DFT (r2SCAN) gives an O atom (bonded to 1 In, 1 Ga and 1 Zn; 3.42 Å from the defect) at interstitial H (charge -1; as a hydroxyl; nearest metals Ga at 2.4 Å, Zn at 2.4 Å, In at 2.5 Å, In at 2.8 Å and Ga at 3.3 Å) in a-InGaZnO₄ (cooling rate 3 K/ps) (remark: such values missed their lab check; a learned potential made the glass; it may ionize in a larger cell; metals trap two of the electrons, and in HSE06 such forms are almost never as stable as charge +1; includes a lasting rearrangement of the glass) a ¹⁷O NMR quadrupolar coupling parameter C_Q of 5.22 MHz and an EFG asymmetry parameter η of 0.25. DFT (r2SCAN) gives substitutionally Te-doped InAlP₂ (P-4m2, 3.12% of P sites, 6.8×10²⁰ cm⁻³) (ordered alloy, periodic dopants in charge state q = 0, undoped lattice parameters from r2SCAN, w/o SOC) (remark: not checked against measurements) a ratio of free-electron concentration to dopant concentration of 1. HSE06 on r2SCAN geometries predicts that an In atom (neighbours O at 2.09, 2.19, 2.26 and 2.30 Å; nearest metal Zn at 2.90 Å; 1.79 Å from the defect) with the most spin in its sphere at an O vacancy with one H 2.4 Å away (charge 0; as H on metal; the missing O was bonded to 2 In and 2 Zn; the metals nearest to the vacant site are In at 1.8 Å, In at 2.0 Å, In at 2.5 Å, Zn at 2.5 Å and Zn at 2.8 Å) in a-In–Ga–Zn–O with cation ratio In:Ga:Zn = 5:1:6 (remark: not checked against measurements; a learned potential made the glass; it may ionize in a larger cell; this method's Ga and In couplings were 30 to 70% too small in two measured radicals; the isotropic part lacks core polarization; this form is never the stable one in HSE06) has an isotropic part of the ¹¹⁵In hyperfine tensor of 2856 MHz, an A_min(¹¹⁵In) (hyperfine principal value of smallest magnitude) of 2786 MHz, a ¹¹⁵In HFCC (intermediate-magnitude principal component) of 2792 MHz and an A_max(¹¹⁵In) (hyperfine principal value of largest magnitude) of 2990 MHz. LC-ωPBE-D3(BJ)/SMD//B3LYP-D4 predicts that the aqueous oxidation of the Si-P bond of Si(OH)3-PH2 (a cluster model of phosphorus-doped silicon) by peracetic acid (microsolvated by 3 additional H2O, c(etchant) = 1 mol/L, oxidation in multiple steps) (remark: this method missed its lab check; the change with temperature is unreliable; B3LYP-D4 and ωB97M-V disagree, so the saddle may be misplaced) has a per-bond log10 TST rate (rate in s⁻¹) for 1 M etchant at T = 80 °C of -4.3. LAK on r2SCAN geometries predicts that an In atom (neighbours O at 2.10, 2.11, 2.21, 2.25 and 2.35 Å; nearest metal Zn at 3.09 Å; 2.03 Å from the defect) at an O vacancy with one H 3.6 Å away (charge 0; as H on metal; the missing O was bonded to 3 In; the metals nearest to the vacant site are In at 2.0 Å, In at 2.0 Å, In at 2.7 Å, In at 3.4 Å and In at 3.5 Å) in a-InZnO (In:Zn = 2:1) (remark: not checked against measurements; a learned potential made the glass; it may ionize in a larger cell; the isotropic part lacks core polarization; this form is never the stable one in HSE06) has an isotropic part of the ¹¹⁵In hyperfine tensor of 606 MHz, an A_min(¹¹⁵In) (hyperfine principal value of smallest magnitude) of 575 MHz, a ¹¹⁵In HFCC (intermediate-magnitude principal component) of 578 MHz and an A_max(¹¹⁵In) (hyperfine principal value of largest magnitude) of 665 MHz. DFT (r2SCAN) gives a Si vacancy near the interface in a HfO₂/SiO₂/Si(001) stack (3.0 Å inside the Si from Si/SiO₂ interface 1 (top (001) face of Si), site with 4 bonds to Si) (remark: one site in one model; shallow levels aren't counted; a nearby site is lower; a lower state of another sort isn't counted) a stable charge state at the Si VBM of 1 e and a stable charge state at the Si CBM of -2 e. r2SCAN on r2SCAN+rVV10 geometries predicts that a Sb atom (bonded to 3 Cu of the surface) of reacted SbI3 (split into Sb (on Cu) and 3 × I (on Cu)) on pristine copper (111) substrate (adsorbate coverage of 1.14 per nm²) (remark: other products may be lower) has a Sb Bader charge (ground state) of 0.09 e, a final-state partial charge on Sb from Bader analysis, including the charge of the core hole of -0.19 e and a core-hole-induced increase in the adsorbate's Bader electron count (overestimates CT) of 1.27. PBEsol ΔSCF on r2SCAN+rVV10 geometries gives a C atom (bonded to 3 H and Si; one of 5 alike) of intact adsorbed SiMe3(NHSiMe3) on pristine tantalum (110) substrate (adsorbate coverage of 0.81 per nm²) (remark: not checked against measurements; the hole is probably overscreened in this small cell; a charge-transfer final state, so the main line may lie higher) a core-level C 1s binding-energy shift (relative to C bonded to 3 H and Si in gaseous SiMe3(NHSiMe3), after adding the adsorbate-free surface's work function) of 0.37 eV. HSE06 on r2SCAN geometries gives an O atom (neighbours Ga at 1.83 Å (which has 4 O), Ga at 1.89 Å (4 O), Ga at 1.98 Å (5 O); 2.41 Å from the defect) at interstitial H (charge -1; as H on metal; nearest metals Ga at 1.6 Å, Ga at 1.8 Å, Ga at 3.3 Å, Ga at 3.3 Å and Ga at 3.4 Å) in amorphous-phase Ga₂O₃ (remark: such values missed their lab check; a learned potential made the glass; usually not the lowest form at this charge) a ¹⁷O NMR quadrupolar coupling parameter C_Q of 5.03 MHz and an EFG asymmetry parameter η of 0.57. rev-vdW-DF2 on r2SCAN+rVV10 geometries gives a lone HF molecule on free-standing 2D h-BN with an 16-atom vacancy of four rings in a pyrene arrangement, the pore rim of 10 atoms each carrying one H (relaxed defect has inequivalent sides, one taken as the top) (remark: r2SCAN+rVV10 missed its lab check on the few such cases measured; partly strain, at r2SCAN+rVV10's lattice constant; only a gas that has settled in a well meets a barrier) a relative energy of the membrane-crossing TS (free gas + sheet = 0) of -0.193 eV. RPBE predicts that the palladium–vacancy pair (Pd_Pt–Vac_Pt) in platinum (minimum-energy geometry along the jump path) (remark: a rival form or path lies close; the same calculation in PBEsol missed its lab check) has a defect relaxation volume of -7.3 Å^3. HSE06-D3(BJ)//r2SCAN+rVV10 predicts that the etch step (*O)SiF3 + HF(g) + HF(g) → *OH + HF(g) + SiF4(g) (HF breaking the last Si-O back bond, with a second HF as the proton's relay; once the site has reacted with 2 HF; the site also has a dative bond to *NH2) on amorphous Si₂N₂O surface with 1.7 NH₂/nm², 3.4 OH/nm² and 3.4 NH/nm² (the Si whose 1.77 Å bond is severed, initially bonded to F (1.64, 1.64, 1.67 Å), N (1.75 Å) and O (1.77 Å), simulation cell of 1.18 nm²) (remark: r2SCAN+rVV10 missed its lab check on barriers; a higher saddle may lie on the way; a proton is already shared or passed in the adsorbed state; its edge-sharing tetrahedra may be unusually reactive; one patch of a glass that a learned potential made; one site of one small amorphous model; other bonds change too; the reference surface relaxed to a lower form; the relay never takes the proton; the surface is metastable, as it has a lower form) has a ΔE‡ relative to the adsorbed reactants of 1.92 eV. optB88-vdW//rev-vdW-DF2 gives Ti(C6H6) adsorbed on Si/Ti-terminated C54-TiSi2(131) (axes a < b < c) (remark: the same calculation in rev-vdW-DF2 missed its lab check) a formation energy referenced to solid Ti and gas-phase CH₄ and H₂ of 4.20 eV. LAK on r2SCAN geometries predicts that a Zn atom (bonded to 4 O; 3.87 Å from the defect) at an O vacancy (charge 0; the missing O was bonded to 2 In and 1 Zn; nearest metals In at 2.0 Å, In at 2.1 Å, Zn at 2.6 Å, Zn at 2.8 Å and Zn at 3.4 Å) in a-InZnO (In:Zn = 1:3) (remark: such values missed their lab check; a learned potential made the glass; it may ionize in a larger cell) has a ⁶⁷Zn quadrupole coupling constant (C_Q) of -37.4 MHz. r2SCAN+rVV10 predicts that a platinum-on-hafnium substitution (Pt_Hf) in 1T-hafnium disulphide (space group P3̄m1) has a platinum Bader net charge at a total defect charge of 0 of 0.54 e, a platinum Bader net charge at a total defect charge of -1 of 0.47 e and a platinum Bader net charge at a total defect charge of -2 of 0.30 e. G0W0@ωB97X-D3(BJ)//ωB97X-D3(BJ) predicts that gaseous Y(NH2)(OiPr)2 (name: amidodiisopropoxoyttrium) (remark: not checked against measurements) has an ionization energy of occupied level 13, counted from the highest, degenerate levels grouped of 18.9 eV, an ionization energy of occupied level 14, counted from the highest, degenerate levels grouped of 22.3 eV, an ionization energy of occupied level 15, counted from the highest, degenerate levels grouped of 23.9 eV, an ionization energy of occupied level 16, counted from the highest, degenerate levels grouped of 24.7 eV, an ionization energy of occupied level 17, counted from the highest, degenerate levels grouped of 28.9 eV and an ionization energy of occupied level 18, counted from the highest, degenerate levels grouped of 31.9 eV. RPBE on rescaled r2SCAN geometries gives an unsupported nanowire of diameter 0.79 nm with its axis along [110], made of osmium monosilicide (space group Pm3̄m) (16-atom Os₈Si₈ repeat unit, axial transport at 300 K) (remark: not checked against measurements) a G_ball of 5.81 G₀, an area-normalized ballistic conductance of 0.902 ×10¹⁵ S/m², a per-area ballistic conductance ratio (G/A)/(G/A)_bulk of 1.88, a σ/σ_bulk in the constant relaxation time approximation with τ = τ_bulk of 0.848 and a ratio of majority-spin to total ballistic conductance of 42 %. RPBE + transition-state theory with a kT/h prefactor predicts that a Si dangling bond (backed by three Si, a model of the Pb1 centre) near the interface of SiO₂ layer on Si(001) (0.6 Å into the Si from interface 2, total charge 0, reaction: Si-H + H2S → Si-SH + H2) (remark: one path at one site in one model; not checked against measurements) has a log10(k_reverse [s⁻¹]) at 125 °C, incl. ZPE of -8.6 and a log10(k_reverse [s⁻¹]) at 400 °C, incl. ZPE of 0.4. r2SCAN ΔSCF on r2SCAN+rVV10 geometries predicts that a Fe atom (in C8H17FeN2; bonded to 2 N, and to 2 O of the surface) of the adsorbed product of the step O-H* + Fe(iPr-amd)2 → O-Fe(iPr-amd)* + HiPr-amd (iPr-amd = N,N'-diisopropylacetamidinato) on (101) surface of α-cristobalite SiO₂ with a single-silanol density of 4.9 nm⁻² (adsorbate coverage of 0.61 per nm²) (remark: not checked against measurements; the product may have lower forms; about the mean of a spin-split line; functionals disagree widely; less sure for a transition metal in a compound) has an initial-state component of the Fe 2p3/2 binding energy shift with respect to Fe coordinated by 5 C atoms in gaseous Fe(CO)₅ of -1.91 eV. LAK on r2SCAN geometries predicts that an O atom (bonded to 1 In and 2 Ga; 3.99 Å from the defect) at an O vacancy (charge +2; the missing O was bonded to 1 In, 2 Ga and 1 Zn; nearest metals In at 1.9 Å, Ga at 2.2 Å, Zn at 2.2 Å, Ga at 2.3 Å and Zn at 2.9 Å) in a-In–Ga–Zn–O with cation ratio In:Ga:Zn = 2:1:1 (remark: such values missed their lab check; a learned potential made the glass) has a ¹⁷O NMR quadrupolar coupling parameter C_Q of 6.55 MHz. DFT (r2SCAN) predicts that In solute in dinickel silicide (space group Pnma) (chemical potentials bounded by the elemental phases or spontaneous vacancy formation, competing compounds not considered) (remark: this method missed its lab check) has a Q (V_Ni mechanism, equilibrium, Ni-rich, from the most stable site) of 4.91 eV and an activation energy for Ni-vacancy-mediated diffusion at equilibrium under Si-rich conditions, referenced to the most stable site of 1.75 eV. PW6B95-D3(BJ)//ωB97X-D3(BJ) gives an intermediate of the gas-phase ligand exchange MoCp2Cl2 + Al(CH3)3 → Mo(CH3)Cp2Cl + Al(CH3)2Cl (singlet, whose only reacting bonds are the old Al-C and the new Al-Cl, off the path) (remark: not checked against measurements; spin-contaminated) an enthalpy at 298 K with respect to the infinitely separated reactants of 9.3 kJ/mol. G0W0@ωB97X-D3(BJ)//ωB97X-D3(BJ) predicts that gaseous Ir(acac)(cod) (name: (acetylacetonato)(1,5-cyclooctadiene)iridium) (remark: not checked against measurements) has an ionization energy of occupied level 1, counted from the highest, degenerate levels grouped of 6.9 eV, an ionization energy of occupied level 2, counted from the highest, degenerate levels grouped of 7.5 eV, an ionization energy of occupied level 3, counted from the highest, degenerate levels grouped of 8.1 eV, an ionization energy of occupied level 4, counted from the highest, degenerate levels grouped of 8.2 eV, an ionization energy of occupied level 5, counted from the highest, degenerate levels grouped of 9.0 eV and an ionization energy of occupied level 6, counted from the highest, degenerate levels grouped of 9.2 eV. TASK predicts that V_O near the interface of amorphous Al₂O₃ deposited on monolayer MoS₂ (z = 3.7 Å into a-Al₂O₃ (z = 0 at interface 1), bonding neighbors: 3 Al) (remark: one site in one model; shallow levels aren't counted; includes a wider rearrangement of the stack; the defect moves or rebonds away from this site; a lower structure may be missing) has an energetically favored charge state across the whole bandgap of monolayer (ML) MoS₂ of 2 e.